Task: estimate the DFT-HSE06 result for Cs3MgMn2Cl9 (space group R3m).
Answer: computed least direct gap 5.40 eV

Task: estimate the r²SCAN+U result for triclinic CoLiBO3 (space group P-1).
Answer: hole mass (at 29° from the normal to the bc plane) 18 m_e, hole mass (at 21° from b) 21 m_e and hole mass (at 12° from [1−11]) 31 m_e